adsorbed cyclo[CCHCHCHCH] on the Al-terminated Al3Ta(110) surface was studied in r2SCAN+rVV10//rev-vdW-DF2 (remark: the same calculation in rev-vdW-DF2 missed its lab check), where its E_f (vs. CH4(g), H2(g)) equals 6.59 eV.

CF on the (0001) surface of ruthenium precovered with 3.9 carbon atoms per nm² (1.02 nm² cell) was studied in optB88-vdW//rev-vdW-DF2 (remark: the same calculation in rev-vdW-DF2 missed its lab check on clean surfaces; the search may have missed a lower arrangement of the layer), where its E_form (ref. CH4(g), HF(g), H2(g)) equals 1.56 eV and its adsorption energy penalty vs. the clean surface (positive = weaker binding) equals 0.50 eV.